When the reaction O-GaEt2* + NH2 → O-GaEt(CH2CH2)* + NH3 (hydrogen abstraction by a radical; following O-H* + GaEt3 → O-GaEt2* + C2H6; the grafted Ga is bonded to one O and one OH of the surface) on α-cristobalite SiO2(101) with a single-silanol surface concentration of 4.9 × 10¹⁴ cm⁻² (1.63 nm² cell) is calculated with transition-state theory on r2SCAN+rVV10 (remark: not checked against measurements; depends by tenths of an eV on whether the radical is hydrogen-bonded; depends on whether the radical takes a hydrogen bond), the base-10 logarithm of the forward reaction rate (s⁻¹ per vacant site) for the gaseous reactant at 1 Torr and 400 °C is 4.8, the lg(k/s⁻¹) for passage over the barrier from the adsorbed state at 100 °C is 10.3, the lg(k/s⁻¹) for passage over the barrier from the adsorbed state at 200 °C is 10.5, the lg(k/s⁻¹) for passage over the barrier from the adsorbed state at 300 °C is 10.6 and the lg(k/s⁻¹) for passage over the barrier from the adsorbed state at 400 °C is 10.7.